compound & system & method & remark & result \\
\hline
near-interface Ga vacancy, SiO$_{2}$ on (1$\bar{1}$00) GaN & 6.2 Å into the GaN from interface 2, at a site bonded to 4 N & HSE06 & one site in one model; this method missed its lab check & ε$_{vert}$(-1→-2) − E$_{VBM}$(GaN) 2.53 eV; E(q = -2, geometry of q = -1) − E(q = -2, relaxed geometry) 0.58 eV; ε$_{vert}$(-2→-1) − E$_{VBM}$(GaN) 1.39 eV; E(q = -1, geometry of q = -2) − E(q = -1, relaxed geometry) 0.55 eV; 1D configuration coordinate offset ΔQ, charge states -1/-2 1.9 amu^½ Å \\
sinoite (N$_{2}$OSi$_{2}$) & interstitial C diffusion, path: the lowest for long-range travel, charge 0 & HSE06 & a rival form or path lies close; a doubtful electronic state; not checked against measurements & migration volume ΔV$_{m}$ = ∂E$_{m}$/∂P 2.9 Å^3; dE_m/dε for in-plane biaxial strain, (001) plane (ε > 0 in tension) -25 meV/%; strain sensitivity of the diffusion (migration) barrier, ∂E$_{m}$/∂ε, uniaxial stress along [100], tension positive -4 meV/% \\
second TS of NH$_{3}$-promoted hydrolytic Si–O bond scission in aqueous Si(OSiH$_{3}$)$_{3}$-OSiH$_{3}$ (a molecular model of SiO$_{2}$) & 3 further explicit waters, etchant at 1 mol/L, associative path; at this point: Si-O breaks & B3LYP-D4/C-PCM & - & internuclear distance of the scissile Si–O bond to the leaving group 2.382 Å; absolute value of the imaginary frequency 150 cm-1 \\
loss of one I atom from adsorbed CoI$_{2}$ to the Co/Si-terminated CoSi$_{2}$(110) surface, leaving CoI* and I* & - & r²SCAN+rVV10//rev-vdW-DF2 & this method puts whole depositions too far uphill & reaction energy E$_{rxn}$, non-interacting separate adsorbates -1.34 eV \\
Si(111) with a single hydrogen atom chemisorbed on each first-layer silicon atom & etch step (*Si)3SiI + HI(g) → (*Si)2SiI2 + *SiH (HI breaking the Si-Si back bond), 1.15 nm² cell & rev-vdW-DF2//r²SCAN+rVV10 & not checked against measurements & pre-reaction adsorption energy (negative = favorable) -0.23 eV; E(product) − E(separated reactants) 0.62 eV \\
clean GaAs(001)(2×4)-β2 & reaction PH2C(CH3)3(g) → PHC(CH3)3* + H* (dissociative adsorption) at the two atoms of one dimer (bare As and bare As), the dimer is a top one, 2.55 nm² cell & RPBE//r²SCAN+rVV10 & not checked against measurements & energy of the product relative to the separated reactants 0.61 eV \\
nitrided SiO$_{2}$ on the 4H-SiC{0001} faces & O atom (bonded to 2 Si at 1.65 Å with an angle of 134°; 1.5 Å from the defect's centre; 0.9 Å into the amorphous SiO2 from the interface at the Si face (0001) of 4H-SiC) at an O vacancy with added H (charge 0; spin moment 1 μB; 1.6 Å into the amorphous SiO2 from the interface at the Si face (0001) of 4H-SiC) in a stack & HSE06 ΔSCF & atoms' shifts narrowly missed their lab check; one small model of the interface; the mean of any spin-split line; a lower structure may be missing & O 1s core-level shift relative to the same atom in the defect-free structure -0.09 eV \\
a-InGaZnO (In:Ga:Zn = 1:4:1) & In atom (bonded to 6 O; 3.53 Å from the defect) at an O vacancy (charge +2; the missing O was bonded to 3 In and 1 Ga; nearest metals In at 2.4 Å, In at 2.5 Å, In at 2.5 Å, Ga at 2.5 Å and Ga at 3.2 Å) & HSE06 on r²SCAN geometries & such values missed their lab check, which had only other elements; a learned potential made the glass; includes a lasting rearrangement of the glass; the sign means little, as η is near 1 & quadrupole coupling constant C_Q of ¹¹⁵In 216 MHz \\